DFT results

At the r2SCAN+rVV10 level, Ba2SiTe4 in P21/m shows a mean phonon frequency (Ba) of 71 cm-1, a mean phonon frequency (Si) of 324 cm-1 and a mean phonon frequency (Te) of 87 cm-1.
At the r2SCAN level, 2H-CuO₂Y in No. 194 shows a mean phonon frequency (Y) of 181 cm-1, a mean phonon frequency (Cu) of 160 cm-1 and a mean phonon frequency (O) of 435 cm-1.
At the r2SCAN level, SbO2 in Pna21 shows a mean phonon frequency (Sb) of 197 cm-1 and a mean phonon frequency (O) of 444 cm-1.
At the r2SCAN level, orthorhombic Ba₃Nb₁₆O₂₃ in No. 65 shows a mean phonon frequency of 324 cm-1, a Debye temperature of the mean phonon frequency of 622 K, a widest phonon gap of 15 cm-1, a zero point energy of 60.3 meV/atom and an isochoric specific heat at 298 K of 0.370 J/(g K).